Simulation summary

| formula | space group | case | theory | remark | result |
|---|---|---|---|---|---|
| RuPt<sub>2</sub>CuAl<sub>8</sub> | P422, No. 89 | neutral antisite ruthenium on the platinum sublattice (RuPt) (next to 8 Al and 2 Cu), supercell size: 24 atoms | LDA | - | D(E) averaged from about 0.4 eV below to about 0.4 eV above E<sub>F</sub> 0.426 states/eV per atom |
| Y<sub>2</sub>RuFeSi<sub>2</sub> | P-4m2, No. 115 | substitutional lead on the silicon site (PbSi), 1/8 substitution | PBEsol | - | D(E) averaged from about 0.4 eV below to about 0.4 eV above E<sub>F</sub> 0.855 states/eV per atom |
| TiTaAl<sub>2</sub> | P4/mmm, No. 123 | neutral tantalum vacancy defect (VTa), supercell size: 32 atoms | r²SCAN | - | D(E) averaged from about 0.4 eV below to about 0.4 eV above E<sub>F</sub> 0.582 states/eV per atom |
| VMo<sub>2</sub>CrN<sub>4</sub> | P3m1, No. 156 | substitutional tantalum on the vanadium site (Ta<sub>V</sub>), 1/4 substitution | vdW-DF2 | - | D(E) averaged from about 0.4 eV below to about 0.4 eV above E<sub>F</sub> 0.430 states/eV per atom; total magnetization of the cell 0.003 Bohr magnetons; maximum spin magnetic moment on a single atom 0.001 Bohr magnetons |
| Mg<sub>3</sub>HfZr<sub>12</sub> | P4/mmm, No. 123 | neutral zirconium vacancy defect (VZr) (site 4 of 5), supercell size: 32 atoms | r²SCAN-L | - | D(E) averaged from about 0.4 eV below to about 0.4 eV above E<sub>F</sub> 1.219 states/eV per atom |
| Ca<sub>2</sub>CoNiN<sub>2</sub> | Pmmm, No. 47 | neutral nitrogen vacancy defect (VN) (next to 2 Co), supercell size: 24 atoms | r²SCAN | doubtful: the cells may be in different spin or electronic states, so their differences needn't come from the stated change | D(E) averaged from about 0.4 eV below to about 0.4 eV above E<sub>F</sub> 0.375 states/eV per atom |
| TaNb<sub>2</sub>W<sub>5</sub> | I4/mmm, No. 139 | - | r²SCAN | - | D(E) averaged from about 0.4 eV below to about 0.4 eV above E<sub>F</sub> 0.515 states/eV per atom |
| WMo<sub>4</sub>N<sub>5</sub> | P-6m2, No. 187 | neutral nitrogen vacancy defect (VN) (site 2 of 3), supercell size: 40 atoms | HSE06 | - | D(E) averaged from about 0.4 eV below to about 0.4 eV above E<sub>F</sub> 0.410 states/eV per atom |
| Ba<sub>2</sub>Mg<sub>3</sub>Si<sub>4</sub> | P-1, No. 2 | - | rMS-RPBEl | - | D(E) averaged from about 0.4 eV below to about 0.4 eV above E<sub>F</sub> 0.258 states/eV per atom |
| IrNi2CuAl4 | Pmm2 | Au substituting for Ni (site 2 of 4), 25% Au | HSE06 | - | D(E) averaged from about 0.4 eV below to about 0.4 eV above E<sub>F</sub> 0.219 states/eV per atom |
| Ba<sub>2</sub>Au<sub>6</sub>Ge<sub>3</sub> | P31m, No. 157 | neutral germanium vacancy defect (VGe), supercell size: 33 atoms | PBEsol | - | D(E) averaged from about 0.4 eV below to about 0.4 eV above E<sub>F</sub> 0.391 states/eV per atom |
| Cu5Si2S7 | C2 | neutral N interstitial, 28-atom cell | r²SCAN | - | D(E) averaged from about 0.4 eV below to about 0.4 eV above E<sub>F</sub> 0.371 states/eV per atom |